Li2NiF5 (space group C2/c) / DFT (r2SCAN) / magnetic moment: 0.0 μ_B/atom
MnBi2P2I2 (space group R-3m), -1.5% biaxial strain in the (0001) plane, other dimensions held / rev-vdW-DF2 / magnetic moment: 0.7 μ_B/atom
Pb2FeBiO6 (space group P4/mmm) / RPBE / magnetic moment: 0.4 μ_B/atom
Fe3Co2Ni7 (space group Pmmm), biaxial ε∥ = -1%, (001) plane / DFT (PBE) / magnetic moment: 1.3 μ_B/atom
Y2MnCoPb2 (space group P-4m2) / DFT (PBEsol) / magnetic moment: 0.7 μ_B/atom
Co4FeSbO8 (space group C2/m) / PBE+U / magnetic moment: 0.4 μ_B/atom
CrC2 (space group P6/mmm), lattice fixed to that of CrB2 / DFT (PBE) / magnetic moment: 0.7 μ_B/atom
Co2PtO4 (space group Imma) / HSE03 (remark: not the ground state) / magnetic moment: 0.9 μ_B/atom